First-principles data

F in place of one Al atom 2.2 Å below the Al/Ir-terminated IrAl(110) surface
functional: BEEF-vdW on rescaled rev-vdW-DF2 geometries
remark: the same calculation in rev-vdW-DF2 missed its lab check on pure metals; metastable, as the impurity lies over 1 eV lower away from the site
F-for-Al substitutional energy with μ(F) = E(HF, gas) − ½E(H2, gas) and μ(Al) = E(solid Al) per atom: 5.83 eV
ΔE_seg (this site minus the equivalent site at 4.4 Å depth): 0.16 eV

rock-salt Al0.67Sc0.33N doped with 4.17 at.% Lu (cation basis), fully relaxed, single Al30Sc16Lu2N48 SQS
functional: DFT-PBEsol
remark: the same calculation in r2SCAN+rVV10 missed its lab check
energy relative to the wurtzite phase: 39.0 meV per formula unit

dissociation of adsorbed SiH2F2 into adsorbed SiH2F and F on the Ni/Si-terminated NiSi(111) surface
functional: RPBE//rev-vdW-DF2
apparent activation energy relative to the gas-phase reactant: 0.89 eV

wurtzite GaN (P63mc, #186), pair made of substitutional As on the N site and substitutional As on the N site, lowest-energy structure taken separately for each charge
functional: hybrid DFT (HSE06)
remark: not checked against measurements
hydrostatic strain-induced shift in formation energy for charge state q = 0 at ΔV/V = -1.5%: 653 meV
hydrostatic strain-induced shift in formation energy for charge state q = 0 at ΔV/V = +1.5%: -636 meV
ΔE_form (-2% biaxial strain, (001) plane, q = 0): 1273 meV
ΔE_form (+2% biaxial strain, (001) plane, q = 0): -1219 meV
ΔE_form (-1% strain, uniaxial stress ∥ [100], q = 0, most stable orientation): 203 meV
ΔE_form (+1% strain, uniaxial stress ∥ [100], q = 0, most stable orientation): -217 meV

isolated neutral Zn–Ga atom pair, minimum-energy electronic state among those found
functional: scalar-relativistic r2SCAN
E(HOMO) at a distance of 0.6 Å: -5.45 eV
E(HOMO) at a distance of 0.7 Å: -7.27 eV
E(HOMO) at a distance of 0.8 Å: -7.00 eV
E(HOMO) at a distance of 0.9 Å: -5.21 eV
E(HOMO) at a distance of 1 Å: -5.76 eV
E(HOMO) at a distance of 1.1 Å: -5.66 eV

an isolated pair of neutral Zn and Au atoms, lowest electronic state found, spin-unrestricted
functional: scalar-relativistic r2SCAN
2M_S at R = 0.8 Å: 1
2M_S at R = 0.9 Å: 1
2M_S at R = 1 Å: 1
2M_S at R = 1.1 Å: 1
2M_S at R = 1.2 Å: 1
2M_S at R = 1.3 Å: 1

bare Mo(110) versus amorphous Si3N4 with 4.3 NH2 and 4.3 NH per nm², initial uptake of MoCl5 after the inhibitor 1,2,4-triazole (100 Pa; a layer with a one-molecule gap in each cell wherever it stays), precursor pressure of 10 Pa
functional: transition-state theory on r2SCAN+rVV10 (no better than guessing on published processes)
remark: this method missed its lab check on sticking probabilities; first steps on ideal surfaces, not a film's selectivity; one patch of a glass that a learned potential made; the slab has a lower form; this approach missed its lab check on selectivity; uptake on Mo(110) may be too high; uptake on Si3N4 may be too high
log10 of the Mo(110)/Si3N4 uptake rate ratio at 250 °C: 0.0
log10 of the Mo(110)/Si3N4 uptake rate ratio at 400 °C: 0.1
log10 of the Mo(110)/Si3N4 uptake rate ratio at 550 °C: 0.5

TiN (Fm-3m, #225), (112) facet, unreconstructed, vicinal to N-terminated (111), second most stable step-edge termination (PBEsol, mid-range chemical potentials), lowest-coordinated atom 3-fold Ti, deficit of 1.3 N atoms per period relative to bulk plus terraces
functional: LDA on rescaled PBEsol geometries
remark: not checked against measurements
workfunction: 4.1 eV
measured: TiN (Fm-3m): work function 4.6 eV

Si(111) with an on-top H monolayer (one per top Si) plus an additional 2.6 HF per nm², recoil ejection of SiF3 from the surface, 1.15 nm² cell, 0 K, initial velocity along the outward normal given to the whole SiF3 unit, which is anchored by 1 Si-Si bond and whose Si sits 0.65 Å below the top atom
functional: r2SCAN+rVV10 on r2SCAN geometries
remark: the same calculation in r2SCAN missed its lab check on differences between elements' cohesive energies
unrelaxed removal energy of neutral SiF3 (all atoms fixed): 3.43 eV

amorphous Ga-Zn oxide (Ga:Zn = 1:1), O atom (neighbours Ga at 1.85 Å (which has 4 O), Ga at 1.85 Å (3 O), Zn at 1.96 Å (4 O); 3.36 Å from the defect) at an O vacancy (charge +1; the missing O was bonded to 3 Ga; nearest metals Ga at 1.8 Å, Ga at 2.0 Å, Ga at 2.1 Å, Zn at 3.3 Å and Zn at 3.6 Å)
functional: LAK on r2SCAN geometries
remark: not checked against measurements; a learned potential made the glass; this form is never the stable one in HSE06
one-third of the trace of the ¹⁷O hyperfine tensor: -69.5 MHz
principal value of A(¹⁷O) with the smallest magnitude: -56.8 MHz
¹⁷O hyperfine tensor eigenvalue of second-largest magnitude: -57.0 MHz
¹⁷O hyperfine tensor eigenvalue of greatest magnitude: -94.8 MHz

zinc-blende SiGe (F-43m), interstitial F, an ordered alloy, charge 0, spin 1/2, about Cs symmetry, nucleus: Si with 4 Ge at 2.36 to 2.40 Å, 2.36 Å from the atom with the most spin, mean of 3 alike
functional: hybrid DFT (HSE06)
remark: this charge is never the stable one; the isotropic part lacks core polarization
²⁹Si A-tensor principal component of least magnitude: -76.3 MHz
²⁹Si principal hyperfine coupling constant (intermediate in magnitude): -77.0 MHz
²⁹Si principal hyperfine coupling constant of largest magnitude: -85.3 MHz

adsorbate-free Si0.25Ge0.75(001)-(2×1), reaction GeH4(g) → GeH3* + H* (dissociative adsorption) at the two atoms of one dimer (bare Si and bare Si), 2.51 nm² supercell
functional: r2SCAN+rVV10
remark: one random arrangement of the alloy
ΔZPE‡ (transition state minus adsorbed state): -0.03 eV
ΔE_ZPE of the TS with respect to the separated reactants: 0.00 eV
ΔZPE_ads before reaction: 0.02 eV
zero-point energy correction to the reaction energy from the separated reactants to the product: 0.05 eV

interstitial H at the coincidence interface of tetragonal MoSi2(110) with N-terminated TiN(111), one solute atom per 0.71 nm², matched at 4:9 surface cells, rotated by 0.1°, TiN strained by 0.9% and 0.6%
functional: RPBE
remark: the same calculation in r2SCAN missed its lab check; an idealized interface, with no sites tried inside the TiN; the fracture surfaces are metastable
free-surface minus interface segregation energy per solute atom (Rice-Wang, negative = embrittling), with the solute on the MoSi2 fracture surface: -0.71 eV

α-cristobalite SiO2(101) surface with a coverage of 4.9 F/nm², etch step (*O)3SiF + HF(g) → (*O)2SiF2 + *OH (HF breaking the Si-O back bond), cell area 1.63 nm²
functional: transition-state theory on RPBE//r2SCAN+rVV10
remark: r2SCAN+rVV10 missed its lab check on barriers
log10 of the reaction rate per free site in s⁻¹ from the gas phase at 1 Torr and 25 °C: -18.9
log10 of the reaction rate per free site in s⁻¹ from the gas phase at 1 Torr and 250 °C: -9.7
log10 of the reaction rate per free site in s⁻¹ from the gas phase at 1 Torr and 600 °C: -4.8

gas-phase reaction VOF3⁻ → VF3⁻ + O
functional: ωB97M-V//ωB97X-D3(BJ)
remark: not checked against measurements; unsure, as CCSD(T) disagrees
fragmentation energy at 0 K: 6.34 eV

monoclinic Hf0.5Zr0.5O2, space group P21/c, doped with magnesium (3.12% of cation sites) and containing 1.56% compensating oxygen vacancies, on a (111) polar-phase template at -2% epitaxial strain, in its own energetically favored orientation, one Zr16Hf15MgO63 quasirandom configuration
functional: DFT (r2SCAN)
remark: not checked against measurements; the monoclinic phase is strongly distorted
shortest cell edge in the pseudocubic setting: 5.055 angstrom
intermediate pseudocubic lattice parameter: 5.166 angstrom
longest edge of the pseudocubic cell: 5.361 angstrom

the gas-phase reaction InMe2(NH2) → InMe2 + NH2
functional: a collision-limit estimate on ωB97M-V//PBE0-D3(BJ)
remark: not checked against measurements
common logarithm of an upper bound on the high-pressure-limit rate constant in s⁻¹ at 200 °C: -17.6
common logarithm of an upper bound on the high-pressure-limit rate constant in s⁻¹ at 300 °C: -11.4
common logarithm of an upper bound on the high-pressure-limit rate constant in s⁻¹ at 400 °C: -7.0

SiC (F-43m, #216), PKA on the C sublattice, one simulation of a primary knock-on atom with 4 bonds to silicon, 0 K cell of 184 atoms, launched with 20.6 eV roughly 3° off [111] and 68° from head-on toward a bonded neighbor, launch line passing 1.6 Å from the silicon atom 3.2 Å ahead
functional: r2SCAN molecular dynamics
E_kin of the PKA at 24.14 fs: 3.44 eV
E_kin of the PKA at 36.26 fs: 2.44 eV
E_kin of the PKA at 53.8 fs: 0.66 eV
E_kin of the PKA at 81.77 fs: 0.54 eV
E_kin of the PKA at 120.54 fs: 0.25 eV
E_kin of the PKA at 182 fs: 0.46 eV

Ta_Ti in a-TiSi, average over sites
functional: DFT (r2SCAN)
remark: not checked against measurements; a learned potential made the glass
E_f of the substitutional defect relative to bulk Ta and bulk Ti: 0.51 eV

O vacancy in the vicinity of the a-SiO2/a-Al2O3 interface, 2.1 Å into the amorphous Al2O3 from interface 1, total charge +1, reaction: H in the O vacancy → the vacancy + H on a nearby anion
functional: DFT (r2SCAN)
remark: one path at one site in one model; the products have a lower arrangement; only H's modes are counted; not checked against measurements
ZPE(TS) − ZPE(initial state), H isotope: -0.068 eV
zero-point energy correction to the forward activation energy, with deuterium: -0.048 eV
ΔE_ZPE,rev (H): -0.142 eV
ZPE correction to the reverse activation energy (D): -0.101 eV
zero-point energy of the products minus that of the reactants, with hydrogen: 0.075 eV
ΔE_ZPE (reaction, D): 0.053 eV

polar orthorhombic (Pca21) ZrO2 with Al on 6.25% of the cation sites and compensating vacancies on 1.56% of the O sites, (001) film at +2% biaxial strain, one quasi-random Zr30Al2O63 cell
functional: DFT (LDA)
remark: not checked against measurements; the polar phase is strongly distorted
cell length a: 5.293 angstrom
b-axis lattice parameter: 5.100 angstrom
cell parameter c: 4.957 angstrom

RhAl (Pm-3m, #221), isolated [110] wire in vacuum, 0.57 nm in diameter,, wire stoichiometry Al4Rh4, 8 atoms in the 1D unit cell
functional: DFT (r2SCAN)
remark: this method missed its lab check on elements' work functions
Φ: 4.31 eV

interstitial C at the coincidence interface of Si-terminated CoSi2(111) with bcc Ta(110), one solute atom per 1.22 nm², matched at 5:8 surface cells, rotated by 24.7°, Ta strained by 0.5% and -1.5%
functional: RPBE
remark: the same calculation in r2SCAN missed its lab check; an idealized interface, with no sites tried inside the Ta; the conductor would break within itself first
free-surface minus interface segregation energy per solute atom (Rice-Wang, negative = embrittling), with the solute on the CoSi2 fracture surface: 2.13 eV

the gas-phase reaction HfCp(OtBu)3 → HfCp(OH)(OtBu)2 + Me2C=CH2
functional: ωB97M-V//PBE0-D3(BJ)
remark: not checked against measurements
enthalpy of activation, ΔH‡, at T = 298 K for one step: 248.2 kJ/mol
GTS − G_reactants at 298 K and 1 bar, single step: 253 kJ/mol
GTS − G_reactants at 500 K and 1 bar, single step: 255 kJ/mol
GTS − G_reactants at 700 K and 1 bar, single step: 258 kJ/mol

reaction MoCpCl2* → MoCl2* + (Cp)* on Mo(110)
functional: rev-vdW-DF2
remark: this method missed its lab check; only an estimate, as no saddle converged
Ea from the adsorbed reactant: 0.82 eV

isolated neutral Ca–Se atom pair, lowest-energy electronic solution found, head-on encounter, energy as ECM
functional: scalar-relativistic CCSD(T)
remark: not checked against measurements
turning-point distance for a collision energy of 1 eV: 1.905 angstrom
turning-point distance for a collision energy of 3 eV: 1.815 angstrom
turning-point distance for a collision energy of 10 eV: 1.619 angstrom
turning-point distance for a collision energy of 100 eV: 1.047 angstrom
turning-point distance for a collision energy of 300 eV: 0.781 angstrom
turning-point distance for a collision energy of 1000 eV: 0.535 angstrom

isolated neutral Be–Ne atom pair, lowest electronic state found, relative to the separated-atom limit
functional: scalar-relativistic LDA
remark: not checked against measurements
interatomic potential at 0.25 Å: 636.6 eV
interatomic potential at 0.3 Å: 437.8 eV
interatomic potential at 0.35 Å: 320.2 eV
interatomic potential at 0.4 Å: 244.9 eV
interatomic potential at 0.45 Å: 188.1 eV
interatomic potential at 0.5 Å: 142.3 eV

wurtzite Al0.83Sc0.17N with charge-compensating vacancies on 4.17% of cation sites and 4.17% of N sites, fully relaxed, single Al38Sc8N46 SQS
functional: r2SCAN+rVV10
density ρ: 3.193 g/cm³
ω_eff,⊥ of the polar phonons (⊥ c): 626 cm^-1
effective IR-active phonon frequency for E ∥ c: 471 cm^-1

glassy Ga2O3, O atom (bonded to 3 Ga; 2.50 Å from the defect) (the lower in coupling of 2 such) at interstitial H (charge -1; as H on metal; nearest metals Ga at 1.5 Å, Ga at 1.9 Å, Ga at 2.9 Å, Ga at 3.2 Å and Ga at 3.3 Å)
functional: DFT (r2SCAN)
remark: such values missed their lab check; a learned potential made the glass; usually not the lowest form at this charge
¹⁷O quadrupole coupling C_Q (eQV_zz/h): 5.85 MHz
EFG asymmetry parameter η: 0.47

amorphous indium gallium zinc oxide with an atomic ratio of In:Ga:Zn = 2:1:1, O atom (neighbours Zn at 1.90 Å (which has 4 O), Ga at 1.97 Å (5 O), In at 2.05 Å (6 O)), quenched structure 3, no defects, broadening of 1 eV, energy axis shifted so the ZnO peak matches experiment
functional: r2SCAN with a full core hole
remark: such values missed their lab check; a learned potential made the glass
rising-edge energy at 0.25 Mb in the O K-edge absorption spectrum: 531.51 eV
O K-edge XAS intensity-weighted average energy (IWAE, 528–548 eV): 538.63 eV
O K-edge XAS peak position (1st of 4 peaks): 533.8 eV
O K-edge XAS peak position (peak 2 of 4): 537.8 eV
E_peak (O K-edge absorption, peak 3 of 4): 539.6 eV
location of the 4th of 4 maxima in the O K-edge absorption cross-section: 541.3 eV

a free-standing (001) film of 6 cation layers cut from polar orthorhombic (Pca21) HfO2, polar axis c, with 3 H2O taken up on each face and 1 × (H⁺ taken off on the positive face and H⁺ added on the negative face) per 26 Å² cell
functional: one-shot HSE06 on r2SCAN+rVV10 orbitals and geometries
remark: this method missed its lab check; some molecules are loosely bound and turn easily; sensitive to the arrangement of H; the k-mesh can miss a band edge
IE from the bulk valence band edge (P⁺ face): 7.15 eV
IP (bulk VBM, P⁻ surface): 6.03 eV

gas-phase reaction Al(N(CH3)2)2(MeCp) → Al(MeCp) + CH3N(CH3)N(CH3)CH3
functional: rev-vdW-DF2//PBE0-D3(BJ)
remark: not checked against measurements
molar enthalpy of reaction at 298 K: 239.4 kJ/mol